Within GGA-PBEsol, the (100) Ag$_{2}$GeS$_{3}$ surface (#36) (17.5 Å film) is found to have an E$_{vac}$ − E$_{CBM}$ of 4.69 eV.
A nanosheet of WSTe was studied in GGA-PBE (remark: doubtful), where its E$_{vac}$ − E$_{CBM}$ equals 4.47 eV.
Within GGA-PBE, the (11-20) surface of ferroelectric LiNbO3 (R3c) (7.7 Å film) is found to have an E$_{vac}$ − E$_{CBM}$ of 4.29 eV. When LiNbO3 (R3c) is measured, the electron affinity is 1.5 eV.
Within GGA-PBEsol, the (11$\bar{2}$0) GaAlPSb surface (#156) (8.2 Å film) is found to have an E$_{vac}$ − E$_{CBM}$ of 3.90 eV.